DFT results

When HfZr3N4 [Pm-3m] is calculated with PBEsol, the average DOS within approximately ±0.4 eV of the Fermi level is 0.330 states/eV per atom.
When lautite (CuAsS) [#62] is calculated with r²SCAN+SOC, the average DOS within approximately ±0.4 eV of the Fermi level is 0.071 states/eV per atom.
When a neutral Mo vacancy (site 2 of 2) in δ-MoN [P63mc] (32-atom cell) is calculated with r2SCAN, the average DOS within approximately ±0.4 eV of the Fermi level is 0.401 states/eV per atom.
We ran PBEsol on a neutral native N interstitial (N_{i}) in Re2N [#194] (cell size N_atoms = 24) and found that its average DOS within approximately ±0.4 eV of the Fermi level is 0.395 states/eV per atom.
When P at the C position (P_{C}) in hexagonal tungsten carbide [#187] (substituted fraction x = 1/18) is calculated with r2SCAN, the average DOS within approximately ±0.4 eV of the Fermi level is 0.125 states/eV per atom.
We ran SCAN on a neutral vacant Nb site (Va_{Nb}) (next to 1 C and 5 N) in Nb4CN3 [#8] (cell size N_atoms = 24) and found that its average DOS within approximately ±0.4 eV of the Fermi level is 0.331 states/eV per atom.
We ran MS2 on SnGe [#156] and found that its average DOS within approximately ±0.4 eV of the Fermi level is 0.115 states/eV per atom.
We ran r2SCAN on MoAlB MAB phase and found that its average DOS within approximately ±0.4 eV of the Fermi level is 0.211 states/eV per atom.
When Si2GeSn [P3m1] is calculated with r2SCAN, the average DOS within approximately ±0.4 eV of the Fermi level is 0.058 states/eV per atom.
When a neutral native Sn interstitial (Sn_{i}) in cobalt distannide [#140] (cell size N_atoms = 24) is calculated with r2SCAN, the average DOS within approximately ±0.4 eV of the Fermi level is 0.457 states/eV per atom.
We ran PBEsol on RuIrO4 [#65] and found that its average DOS within approximately ±0.4 eV of the Fermi level is 0.493 states/eV per atom.
We ran PBE on Hf3W3BiSb [#146] and found that its average DOS within approximately ±0.4 eV of the Fermi level is 0.577 states/eV per atom and its alloy formation enthalpy from the R32 parent compounds Hf3W3Sb2 and Hf3W3Bi2 is 5.756 meV atom⁻¹.
We ran r2SCAN on Ta3AlCN3 [#25] and found that its average DOS within approximately ±0.4 eV of the Fermi level is 0.270 states/eV per atom.
When a neutral vacant N site (Va_{N}) (next to 3 Ta and 3 W) in TaWMoN3 [#156] (cell size N_atoms = 24) is calculated with LDA, the average DOS within approximately ±0.4 eV of the Fermi level is 0.440 states/eV per atom.
When SnSi3 [#12] is calculated with PBE, the average DOS within approximately ±0.4 eV of the Fermi level is 0.191 states/eV per atom.
We ran PBE on L12 Ag3Au and found that its average DOS within approximately ±0.4 eV of the Fermi level is 0.281 states/eV per atom, its isotropic shear modulus μ (Hill approximation) is 28.30 GPa, its Young's modulus E in the Hill approximation is 77.78 GPa, its enthalpy of mixing ΔH_mix with respect to pure Fm-3m silver and Fm-3m gold is -45.17 meV atom⁻¹, its Poisson's ratio (Voigt–Reuss–Hill average) is 0.374 and its aggregate compressional wave velocity VP is 3.402 km/s.
We ran r2SCAN on BaReO3 [#221] (remark: doubtful) and found that its average DOS within approximately ±0.4 eV of the Fermi level is 0.557 states/eV per atom.
When Au at the Ru position (Au_{Ru}) (next to 2 Pt, 4 Rh and 6 Ru) in Ru2RhPt [#25] (doped with 25% gold) is calculated with SCAN, the average DOS within approximately ±0.4 eV of the Fermi level is 1.326 states/eV per atom.
When Fe at the Rh position (Fe_{Rh}) in C16 Zr2Rh (substituted fraction x = 1/8) is calculated with r2SCAN, the average DOS within approximately ±0.4 eV of the Fermi level is 1.125 states/eV per atom.
We ran PBEsol on Mg2Hg [#62] and found that its average DOS within approximately ±0.4 eV of the Fermi level is 0.324 states/eV per atom.
When Sb substituting for Te in Hf2ZrSe5Te [P3m1] (1 in 4) is calculated with PBE+D3(BJ), the average DOS within approximately ±0.4 eV of the Fermi level is 0.214 states/eV per atom.
We ran r2SCAN on Ru2IrNiSi8 [#10] and found that its average DOS within approximately ±0.4 eV of the Fermi level is 0.393 states/eV per atom.
When VPd3Ni2Si3 [#38] is calculated with PBEsol, the average DOS within approximately ±0.4 eV of the Fermi level is 0.694 states/eV per atom, the degree of spin polarisation around EF is -4.58 % and the largest single-site spin moment (m_max) is 0.844 Bohr magnetons.
When the neutral B interstitial (B_{i}) in B2 AlIr (cell size N_atoms = 32) is calculated with PBE (remark: doubtful), the average DOS within approximately ±0.4 eV of the Fermi level is 0.333 states/eV per atom.
We ran LDA on In substituting for Hg (next to 1 Se and 5 Te) in SnHgSeTe [Pm] (under -1.6% of biaxial strain in the (100) plane ({100} on the underlying tetragonal axes), 1 in 8) and found that its average DOS within approximately ±0.4 eV of the Fermi level is 0.354 states/eV per atom.
When S at the P position (S_{P}) (next to 6 Mn and 3 Ni) in MnNiP [#189] (substituted fraction x = 1/9) is calculated with PBE, the average DOS within approximately ±0.4 eV of the Fermi level is 0.685 states/eV per atom, the degree of spin polarisation around EF is -35.47 %, the total spin magnetic moment of the cell is 21.79 Bohr magnetons and the largest single-site spin moment (m_max) is 2.426 Bohr magnetons.
When a neutral Cu vacancy in MgCu4Sn [F-43m] (24-atom cell) is calculated with LDA, the average DOS within approximately ±0.4 eV of the Fermi level is 0.293 states/eV per atom.
When rock-salt niobium monocarbide [#225] is calculated with PBE, the average DOS within approximately ±0.4 eV of the Fermi level is 0.356 states/eV per atom.
We ran PBE on Se at the S position (Se_{S}) (8-fold site) in RbCu4S3 [#123] (substituted fraction x = 1/12) (remark: doubtful) and found that its average DOS within approximately ±0.4 eV of the Fermi level is 0.403 states/eV per atom.
We ran LDA on a neutral vacant Hf site (Va_{Hf}) (site 3 of 3) in Hf3Ti2Se6Te4 [#156] (cell size N_atoms = 45) and found that its average DOS within approximately ±0.4 eV of the Fermi level is 0.314 states/eV per atom.
When F at the N position (F_{N}) (next to 6 Zr) in HfZr2N3 [#164] (doped with 8.33% fluorine) is calculated with LDA (remark: doubtful: the average over energy may be far from the value at the Fermi level itself, and can even change the other way), the average DOS within approximately ±0.4 eV of the Fermi level is 0.328 states/eV per atom.
When a neutral vacant Si site (Va_{Si}) (site 3 of 6) in MoSi3C4 [#8] (cell size N_atoms = 32) is calculated with PBE, the average DOS within approximately ±0.4 eV of the Fermi level is 0.338 states/eV per atom.